Computed values

According to SCAN, the Ca-Cu-Ga compound Ca<sub>2</sub>CuGa (Fm-3m) has a computed E<sub>gap</sub> of 0.0 eV.
According to PBEsol, the Sr-Pt-Ga compound SrPtGa (P-6m2) has a C<sub>13</sub> of 43.08 GPa, a C<sub>33</sub> of 58.83 GPa, a C<sub>44</sub> of 22.26 GPa, a polarization-averaged intraband plasma energy of 5.343 eV, an unscreened plasma energy in the basal plane of 5.916 eV and a c-axis Drude plasma frequency of 3.954 eV.
According to rVV10, tin zirconium fluoride (Sn<sub>2</sub>ZrF<sub>8</sub>) (C2/m) (under biaxial strain of +1.2% in the (001) plane) has a strain energy of 0.966 meV per atom and a ⟨σ<sub>∥</sub>⟩ (tension positive) of 0.769 GPa.
According to r2SCAN, dicobalt silicide (Fm-3m) has a minimum optical phonon frequency ω<sub>min</sub> at the Γ point (imaginary modes negative) of 240.3 1/cm.
According to AM05, KCuTe (Cmcm) has an E<sub>f</sub> of -0.4 eV/atom.
At the PBEsol level, hafnium zirconium tin carbide (HfZr<sub>2</sub>SnC<sub>4</sub>) (P3m1) shows a Debye characteristic temperature from elastic data of 349.1 K.
At the PET-MAD-S 1.6+D3(BJ) (machine-learned potential) level, the Na-Li-Bi compound Na<sub>2</sub>LiBi (P6<sub>3</sub>/mmc) (remark: without LO-TO splitting) shows a highest phonon wavenumber at q = 0 (without LO–TO splitting) of 306 1/cm.
At the r2SCAN level, AgNi2VS4 (P-42m) (-1.2% uniaxial strain along [110]) shows a magnetic moment per atom of 0.2 Bohr magnetons per atom.
At the r2SCAN level, beryllium sulfide (P4<sub>2</sub>/mnm) (remark: without LO-TO splitting) shows a highest phonon wavenumber at q = 0 (without LO–TO splitting) of 620 1/cm.
At the WC level, copper silicide (Cu<sub>4</sub>Si) (Cmmm) shows an electronic DOS in a window of about ±0.2 eV centered on the Fermi energy of 0.349 states/eV per atom.
According to LDA, KRbCa2AsSb (P4mm) has a computed E<sub>gap</sub> of 1.2 eV.
At the TPSS level, Si<sub>5</sub>Ge<sub>3</sub> (P1) (remark: doubtful: it includes the strain energy of another functional's geometry) shows an E<sub>f</sub> of 0.2 eV/atom.